formula, method, work of separation [J/m²], shortest distance across [Å], interface dipole [eV]
film of cubic CdS(110) on CuGaTe2(110), r2SCAN+rVV10, 1.04, 2.26, 0.11